{"compound": "(1 1 1) bcc iron surface", "system": "10.5-Å-thick slab", "method": "DFT (PBE)", "magnetic moment per atom [μ_B/atom]": 2.21}
{"compound": "Li₂CrO₃", "space_group": "C2/c, No. 15", "method": "DFT (PBE)", "magnetic moment per atom [μ_B/atom]": 0.33}
{"compound": "(1 0 0) NiFe surface", "space_group": "C2/m, No. 12", "system": "4.1-Å-thick slab", "method": "DFT (PBE)", "magnetic moment per atom [μ_B/atom]": 1.74}
{"compound": "HfVO₄", "space_group": "I4₁md, No. 109", "method": "DFT (PBE)", "magnetic moment per atom [μ_B/atom]": 0.17}